DFT results

At the HSE06 level, the tetragonal ordered MgIn0.8Al0.2(110) surface in P4/mmm (d_slab = 8.9 Å) shows a D(E) averaged from about 0.2 eV below to about 0.2 eV above E_F of 0.362 states/eV per atom.

According to vdW-DF, the monoclinic intermetallic Sr3In4Al2(010) surface in C2/m (d_slab = 9.7 Å) has a D(E) averaged from about 0.2 eV below to about 0.2 eV above E_F of 0.635 states/eV per atom.

According to HSE06, the cubic intermetallic WPd12(001) surface in Im-3 (d_slab = 7.3 Å) has a D(E) averaged from about 0.2 eV below to about 0.2 eV above E_F of 0.476 states/eV per atom.

At the HSE06 level, the hexagonal intermetallic ScTi2Zn6(10-10) surface in P6/mmm (d_slab = 6.4 Å) shows a D(E) averaged from about 0.2 eV below to about 0.2 eV above E_F of 0.852 states/eV per atom.

At the PBEsol level, the tetragonal intermetallic BaAu2GaAl(100) surface in P4/nmm (d_slab = 9.2 Å) shows a D(E) averaged from about 0.2 eV below to about 0.2 eV above E_F of 0.688 states/eV per atom.

According to HSE06, the trigonal intermetallic V4Cr2Mn3(11-20) surface in P-3m1 (d_slab = 8.0 Å) has a D(E) averaged from about 0.2 eV below to about 0.2 eV above E_F of 0.549 states/eV per atom.

At the HISS level, cubic intermetallic FeCoAl2 in Fm-3m shows a D(E) averaged from about 0.2 eV below to about 0.2 eV above E_F of 0.250 states/eV per atom and an average electron speed at the Fermi level of 7.504 10⁵ m/s.

According to PBEsol, the (100) surface of Ba2Mg6In in C2/m (10.6 Å film) (remark: doubtful) has a D(E) averaged from about 0.2 eV below to about 0.2 eV above E_F of 0.737 states/eV per atom.